Calculated properties

formula & symmetry & system & functional & remark & result & lab value \\
\hline
Rb4CuSi2O7 & P-1 & N_{O} center (site 3 of 4), site fraction 1/14 & LDA & doubtful: it includes the strain energy of another functional's geometry & substitution energy 5.41 eV & - \\
Na2CaMgBr6 & R3 & - & HSE06 & - & mean electron effective mass 0.32 m_e & - \\
intermetallic CoPtZn2 & Fm-3m & Cu_{Zn} center, site fraction 1/16 & HSE06 & - & density of states within about 0.4 eV of the Fermi level 0.272 states/eV per atom & - \\
CoC6N6H8O2 & C2/m & - & HSE06 & - & calculated widest gap near the Fermi level 4.213 eV; calculated gap between filled and empty levels 4.213 eV; largest spin moment on one atom 2.734 μB & - \\
Cs2In2As2O (110) & C2/m & thickness t = 12.1 Å & LDA & - & calculated band gap 0.79 eV & - \\
sodium indium bromide (Na4InBr5) & I4/m & (100) face, thickness t = 19.2 Å & HSE06 & - & mean distance to the nearest neighbour 2.932 Å; distance between the film's outermost nuclei 18.14 Å; shortest distance between two atoms 2.808 Å & - \\
zirconium aluminum silicide (Zr2AlSi2) & C2/c & (010) face, thickness t = 7.8 Å & rMS-RPBEl & - & density of states within about 0.2 eV of the Fermi level 0.490 states/eV per atom & - \\
CrTa2NbC4 & R3m & Zr substituting for Nb, 1 in 4 & HSE06 & doubtful: it includes the strain energy of another functional's geometry & substitution energy -0.69 eV & - \\
intermetallic BaCu2Al & - & slab cut parallel to the (11-20) plane, film thickness ~13 Å, plane indexed on the ordered lattice, La replacing the outermost Ba atoms & MGGAC & - & density of states within about 0.2 eV of the Fermi level 0.667 states/eV per atom & - \\
titanium mercury bromide (Ti2HgBr4) & C2/m & - & PBEsol & - & lattice constant a 19.18 Å; lattice constant b 3.347 Å; lattice constant c 6.096 Å; density 5.229 g/cm³; mean distance to the nearest neighbour 2.678 Å; β of the conventional cell 90.45 ° & - \\
potassium indium chloride (K3InCl6) & R-3 & neutral V_{K} center (site 2 of 2), 30-atom cell, μi = μi(pure element) & PBEsol & - & formation energy 5.38 eV & - \\
intermetallic Sr2Pd2In3 (001) & C2/m & thickness t = 13.9 Å & r2SCAN & - & work function 3.73 eV & - \\
Hf2Ta2C3N & Pmmm & neutral V_{C} center (next to 4 Hf and 2 Ta), 32-atom cell, μi = μi(pure element) & HSE06 & doubtful: it includes the strain energy of another functional's geometry & formation energy 1.71 eV & - \\
SrCaCuGe2Si & Fmmm & Ti substituting for Ca, 1 in 4 & r2SCAN & - & lattice constant a 8.236 Å; lattice constant b 8.854 Å; lattice constant c 14.22 Å; mean distance from the doped site to its 12 nearest neighbours 3.154 Å; change in volume per atom -2.841 % & - \\
titanium copper gallium nitride (Ti4CuGaN2) & P-6m2 & (11-20) face, thickness t = 5.9 Å & HSE06 & - & density of states within about 0.2 eV of the Fermi level 0.426 states/eV per atom & - \\
In2PSb & P-1 & neutral P_{In} center (next to 1 P and 4 Sb), 36-atom supercell & r2SCAN+D4+SOC & - & density of states within about 0.4 eV of the Fermi level 0.266 states/eV per atom & - \\
lanthanum tantalum oxide (LaTa3O9) & Pnma & neutral Ta_{La} center, 52-atom supercell & MS0 & doubtful: the moment doesn't fit the electron count, so bands are partly filled on this k-mesh & calculated widest gap near the Fermi level 2.457 eV; calculated gap between filled and empty levels 0.000 eV & undoped LaTa3O9 (perovskite): band gap 3.87 eV \\
barium magnesium aluminum silicide (BaMgAl2Si) & Imm2 & - & optB88-vdW & - & density of states within about 0.2 eV of the Fermi level 0.263 states/eV per atom & - \\
titanium tin oxide (Ti6Sn2O) & Fm-3m & neutral V_{Sn} center, 36-atom supercell & PBEsol+DMFT & - & largest lasting moment of a d shell in the paramagnet 0.271 μB; largest instantaneous moment of a d shell 1.686 μB & - \\
Sc2MnRh3 & Cmmm & (100) surface, 4.4 Å film & HSEsol & doubtful: it includes the strain energy of another functional's geometry & surface energy 1.94 J/m2 & - \\
hafnium osmium arsenide (HfOsAs) & P31m & - & TASK & - & density of states within about 0.4 eV of the Fermi level 0.399 states/eV per atom & - \\
Sc5ZrP6 & C2/m & - & HSE06 & - & density of states within about 0.4 eV of the Fermi level 0.148 states/eV per atom & - \\
intermetallic Ba4Sr2Ca3 (010) & C2/m & thickness t = 9.3 Å & vdW-DF2 & - & density of states within about 0.2 eV of the Fermi level 0.994 states/eV per atom & - \\
Cr3NAs & I4/mcm & - & HSE12 & - & density of states within about 0.4 eV of the Fermi level 0.249 states/eV per atom; spin polarisation near the Fermi level 56.64 %; largest spin moment on one atom 3.317 μB & - \\
intermetallic Sr2PdSn3 & Fmmm & Pt_{Pd} center, site fraction 1/4 & LDA & - & density of states within about 0.4 eV of the Fermi level 0.433 states/eV per atom & - \\
Ga2SSe2 & I41md & neutral S_{i} center, 50-atom cell, μi = μi(pure element) & r2SCAN & - & formation energy 0.37 eV & - \\
Al2InGaP3Sb & Amm2 & - & HSE06 & - & formation energy -0.46 eV/atom & - \\
FeZn2Al6 & P31m & Mg substituting for Zn, 1 in 12 & r2SCAN & - & density of states within about 0.4 eV of the Fermi level 0.392 states/eV per atom & - \\
barium palladium tin antimonide (BaPd2SnSb) & P21/m & (010) face, thickness t = 7.0 Å & PBEsol & - & surface energy 0.87 J/m2 & - \\
Al2WO6 & P-31m & - & HSE06 & - & calculated band gap 3.85 eV & - \\
intermetallic Pt3Zn2 & R-3m & - & r2SCAN+SOC & doubtful: it includes the strain energy of another functional's geometry & formation energy -0.38 eV/atom & - \\
orthorhombic lanthanum copper oxide & - & Pb_{La} center, site fraction 1/8 & HSE06 & - & substitution energy 6.62 eV & - \\